DFT results

| compound | space group | theory | formation energy [eV per atom] | expt. |
|---|---|---|---|---|
| Cs2AuP7 | P1 | r²SCAN+rVV10 | -0.34 | - |
| Ta4SiTe4 | I4/mmm | r²SCAN+rVV10 | -0.54 | - |
| tetragonal CaEuN4Si2 | I-4 | DFT-r2SCAN | -1.37 | - |
| rhombohedral ordered Hg4I0.5Br0.5 | R3m | optB86b-vdW | -0.06 | - |
| monoclinic B2H6 (diborane(6)) | C2/m | optB86b-vdW | -0.02 | - |
| orthorhombic ordered Sr0.5Ca0.5CO3 | Pmc21 | DFT-r2SCAN | -2.45 | - |
| ZnV2O6 | I4/mmm | r²SCAN+U | -2.18 | - |
| hexagonal COsTc2 | P-6m2 | DFT-PBE | -0.04 | - |
| monoclinic B2BiLuO6 | C2/m | DFT-r2SCAN | -2.64 | - |
| monoclinic Fe2NaO6Tl | P21/m | r²SCAN+U | -1.26 | - |
| monoclinic ordered CsSn0.5Ge0.5Br3 | Pm | r²SCAN+rVV10 | -1.29 | - |
| monoclinic Al4Ba3O9 | C2 | DFT-r2SCAN | -3.24 | - |
| cubic OsV3 | Fm-3m | DFT-r2SCAN | -0.42 | - |
| trigonal Cs3F9Sb2 | P-3m1 | r²SCAN+rVV10 | -2.73 | - |
| Na2S·5H2O | Cmcm | r²SCAN+rVV10 | -1.13 | formation enthalpy -452.7 kcal/mol for Na2S(H2O)5 (298 K) |
| triclinic BaGeIn2S6 | P1 | r²SCAN+rVV10 | -1.05 | - |